{"compound": "LaRh", "space_group": "Pm-3m", "method": "DFT (PBE)", "formation energy per atom [eV per atom]": -0.62, "measured": "LaRh (Cmcm): formation enthalpy = -113 kJ/mol (298 K, high temperature calorimetry)"}
{"compound": "Si doped with 7×10¹⁴ cm⁻³ Sb under −0.025% strain", "method": "effective-mass theory with HSE06 parameters and dopant level", "remark": "the next with an even envelope", "ΔE to the next level [meV]": 7.03}
{"compound": "BiCdSe2Br", "space_group": "Pnma", "method": "HSE06+D3", "formation energy per atom [eV per atom]": -0.66}
{"compound": "Si–Si dimer with its dangling bonds capped by –Cl (left) and –NH2 (right) under an applied strain of −1%", "method": "DFT (PBE)", "destabilization energy from strain and crowding [eV per dimer]": 0.02, "ionisation energy I [eV]": 4.68}
{"compound": "orthorhombic La2Ru", "space_group": "Pnnm, no. 58", "system": "(010) face", "method": "DFT (PBE)", "E_surf [J/m²]": 0.81}
{"compound": "GaP:Be (N_Be = 10^17.1 cm⁻³, T_growth = 750 °C, anion share = 0.4)", "method": "HSE (33% exact exchange) defect energies in mass action", "remark": "an upper limit", "log10 of the compensating charge concentration in cm⁻³": 12}
{"compound": "orthorhombic KPt", "space_group": "Cmcm, no. 63", "system": "(100) face", "method": "DFT (PBE)", "E_surf [J/m²]": 0.31}
{"compound": "TaPt", "space_group": "Cmcm", "system": "(111) surface", "method": "DFT (PBE)", "E_surf [J/m²]": 1.98}
{"compound": "tetragonal Ba2CaPd2", "space_group": "P4/mbm, no. 127", "method": "DFT (r2SCAN)", "magnetic moment [μ_B/atom]": 0.00}
{"compound": "Pt3Ru on Rh(111) at 250 °C and 100 Pa", "method": "PBE", "E_exch with layer 2 (minimum) [eV]": -0.24, "O + H barrier height [eV]": 0.72, "log10 of the cleaning time in s": -4.96}
{"compound": "MoSe2: monolayer MoSe2 with 1 Mo, 1 Ti and 1 H added, structure 24260a", "method": "PBEsol", "energy referenced to the starting point [eV]": -0.91}
{"compound": "MgTiW3N6", "space_group": "P6322", "system": "(0001) surface", "method": "RPBE", "O adsorption energy (RPBE) [eV]": -1.98}